{"formula": "Mo1 O11 P3 Si1", "sg": "#167", "case": "at 600 K", "xc": "r2SCAN+U", "lattice thermal conductivity (a) [W/(m K)]": 2.2, "lattice thermal conductivity (b) [W/(m K)]": 2.2, "lattice thermal conductivity (c) [W/(m K)]": 2.4}
{"formula": "Bi2OSe2", "sg": "P4/nmm", "case": "holes", "xc": "HSE06 + spin-orbit coupling", "highest power factor over relaxation time (300 K) [×10¹⁰ W/(m K² s)]": 24, "highest power factor over relaxation time (600 K) [×10¹⁰ W/(m K² s)]": 50, "highest power factor over relaxation time (900 K) [×10¹⁰ W/(m K² s)]": 79}
{"formula": "Ga1 O3 Y1", "sg": "#15", "case": "at 300 K", "xc": "DFT (r2SCAN)", "lattice thermal conductivity [W/(m K)]": 5.7, "isotopically pure lattice thermal conductivity [W/(m K)]": 5.7, "lattice thermal conductivity in 100 nm grains [W/(m K)]": 3.8, "lattice thermal diffusivity [mm²/s]": 2.4, "isochoric heat capacity [MJ/(m³ K)]": 2.41, "heat capacity weighted anharmonic linewidth percent of frequency": 1.7}
{"formula": "As1 Au1 O3", "sg": "#12", "case": "at 600 K", "xc": "DFT (r2SCAN)", "lattice thermal conductivity [W/(m K)]": 7.7, "isotopically pure lattice thermal conductivity [W/(m K)]": 7.7, "lattice thermal conductivity in 100 nm grains [W/(m K)]": 5.4, "lattice thermal diffusivity [mm²/s]": 2.6, "isochoric heat capacity [MJ/(m³ K)]": 2.95, "heat capacity weighted anharmonic linewidth percent of frequency": 2.6}